crystal	space group	method	calculated absorption onset energy minus bandgap [eV]	photon energy at which the direct absorption coefficient reaches 10 μm⁻¹ [eV]	absorption coefficient at 589 nm from direct transitions [per μm]	theoretical maximum power conversion efficiency of a 0.5 μm thick solar cell from direct absorption [%]
Ti2ON2	P1, No. 1	r2SCAN shifted to the HSE06 gap	0.56	2.98	0.041	10.9
Li3MoO4	Pmmn, No. 59	r2SCAN+U shifted to the HSE06 gap	0.07	3.18	2.4	23.0